DFT results

| formula | symmetry | system | method | remark | vacuum work function [eV] |
|---|---|---|---|---|---|
| Pd2 Pt2 Sn1 | - | (100) film, film thickness ca. 9 Å, Miller indices {100} referred to the underlying tetragonal lattice | BEEF-vdW | - | 5.02 |
| Ba1 Ir1(11-20) slab | P63/mmc, No. 194 | 10.5 Å thin film | HSE06 | - | 2.35 |
| N3 V1 Zr2(010) slab | Immm, No. 71 | 8.9 Å thin film | PBEsol | - | 2.65 |
| Al2 Co1 Rh1(110) slab | Fm-3m, No. 225 | 12.3 Å thin film | r2SCAN | - | 4.93 |
| Bi1 Cd1 Sb1(11-20) slab | P3m1, No. 156 | 8.5 Å thin film | LDA | doubtful | 4.46 |
| As1 Ba1 F1(100) slab | Cmcm, No. 63 | 8.9 Å thin film | r2SCAN | - | 2.38 |
| Cr2GaN | R3m | (11-20) surface, 4.2 Å film | GAM | doubtful: the cells may be in different spin or electronic states, so their differences needn't come from the stated change | 4.25 |
| Au1 Ba1 O2(11-20) slab | R-3m, No. 166 | 10.4 Å thin film | PBEsol | - | 4.48 |
| Au2 Ga4 Sr3(001) slab | C2/m, No. 12 | 16.9 Å thin film | r2SCAN | - | 2.49 |
| Co3Ni | R-3m | (11-20) surface, 4.9 Å film | r2SCAN+rVV10 | - | 4.52 |
| Cr2 Mn1 V1(100) slab | I4/mmm, No. 139 | 6.0 Å thin film | PBEsol | doubtful | 4.93 |
| B1 Se2 Ta2 | - | Te replacing Se in a sheet, 1/14 substitution | optB88-vdW | doubtful | 5.28 |
| Al1 Cu1 Pt1(11-20) slab | P-3m1, No. 164 | 8.5 Å thin film | rev-vdW-DF2 | - | 5.11 |
| La2InGa | Fm-3m | (110) surface, 16.2 Å film | r2SCAN | - | 2.97 |
| Ag2 Pd5 Sc1(100) slab | I4/mmm, No. 139 | 8.0 Å thin film | PBEsol | - | 4.63 |
| Cu1 Hf1 Pt2(100) slab | I4/mmm, No. 139 | 7.9 Å thin film | HSE06 | - | 4.56 |
| Au1 Mo1 Ti2(110) slab | P4/mmm, No. 123 | 6.8 Å thin film | HSEsol | - | 4.38 |
| Fe1 Ga2 Ni5(100) slab | I4/mmm, No. 139 | 5.5 Å thin film | HSE06 | doubtful | 4.31 |
| Mg5Ga2 | C2/c | (001) surface, 6.8 Å film | LDA | - | 3.55 |
| Au3In4Sb2 | Immm | (100) surface, 9.3 Å film | PBEsol | - | 4.23 |
| Nb1 Sn1(010) slab | Cmcm, No. 63 | 10.2 Å thin film | r2SCAN | - | 4.58 |
| Fe2 Ge1 Mn1(110) slab | F-43m, No. 216 | 4.0 Å thin film | HSE06 | doubtful | 4.31 |
| NiAu2Zn | - | (110) film, about 8 Å thick, with Pd for the outermost Au | WC | - | 4.63 |
| Al1 Rh2 Sc3(110) slab | P4/mmm, No. 123 | 6.8 Å thin film | r2SCAN | - | 4.01 |
| Hf2 Ir3 Y2(10-11) slab | R-3m, No. 166 | 3.9 Å thin film | HISS | - | 2.71 |
| Ca1 F6 Sb1(10-10) slab | R-3, No. 148 | 8.7 Å thin film | HSE06 | - | 6.08 |
| Fe5Pt4Ni | Pmmm | (110) surface, 4.3 Å film | PBEsol | - | 4.90 |
| Nb1 Se6 Zr2 | - | I replacing Se (next to 1 Nb and 2 Zr) in a sheet, 1/18 substitution | r2SCAN | doubtful | 5.00 |
| Al4 Nb1 Ni2 Ta1(010) slab | Cm, No. 8 | 3.8 Å thin film | r2SCAN+rVV10 | - | 4.29 |
| Hf3In4 | P4/mbm | (100) surface, 15.2 Å film | r2SCAN | - | 3.83 |
| Pd4 Pt1 Rh1 | - | (001) film, ~13 Å thick, indexed on the ordered crystal's axes, outermost Pd replaced by Ag | r2SCAN | doubtful | 4.60 |
| As2 La1 Ni1 Ru1(100) slab | P4/nmm, No. 129 | 6.4 Å thin film | PBEsol | - | 3.98 |